Computed values

[HSE06] LuBiF6 [Pmn21]: calculated smallest direct band-gap energy Eg,dir = 7.21 eV
[HSE06] Tl3AsI6 [Fm-3m]: calculated smallest direct band-gap energy Eg,dir = 0.70 eV
[HSE06] Cs2Sb2O5 [P4/nmm]: calculated smallest direct band-gap energy Eg,dir = 3.56 eV
[HSE06] K2Cd3Te4 [P42/mcm]: calculated smallest direct band-gap energy Eg,dir = 1.97 eV
[HSE06] SrSn(PO4)2 [C2/c]: calculated smallest direct band-gap energy Eg,dir = 6.08 eV, calculated Eg (with SOC) = 5.86 eV, volumetric mass density = 4.06 g/cm^3, E_hull (compound itself excluded from the hull) = -11 meV atom⁻¹ [lab value: density 4.146 g/cm³ (single crystal, 298 K, X-ray density, single-crystal X-ray diffraction); SrSn(PO4)2 (phase not stated): optical gap 3.76 eV (UV absorption edge, UV-Vis absorption)]
[HSE06] KSrBi [P4/nmm]: calculated smallest direct band-gap energy Eg,dir = 1.27 eV
[HSE06] Sr2Pt3O8 [R-3m]: calculated smallest direct band-gap energy Eg,dir = 2.61 eV
[HSE06] magnesium pyrosulfate [P1]: calculated smallest direct band-gap energy Eg,dir = 7.69 eV, volumetric mass density = 2.48 g/cm^3, E_hull (compound itself excluded from the hull) = 57 meV atom⁻¹